(100)-oriented Nb<sub>8</sub>V<sub>2</sub>Mo surface (C2/m), 22.6 Å film | r2SCAN+SOC | density of states N(E) averaged over approximately E<sub>F</sub> ± 0.2 eV 1.306 states/eV per atom
(100)-oriented Pt<sub>5</sub>Sn surface (C2/m), 16.7 Å film | HSE06 | density of states N(E) averaged over approximately E<sub>F</sub> ± 0.2 eV 0.643 states/eV per atom
Ir3Ni, (100) film, about 8 Å thick | PBEsol | density of states N(E) averaged over approximately E<sub>F</sub> ± 0.2 eV 1.601 states/eV per atom
Mn2Ga2Si (P-3m1), (0001) surface, 10.0 Å film | HSEsol | density of states N(E) averaged over approximately E<sub>F</sub> ± 0.2 eV 0.403 states/eV per atom | near-E<sub>F</sub> spin polarization -20.71 % | highest spin magnetic moment among all atomic sites 3.878 Bohr magnetons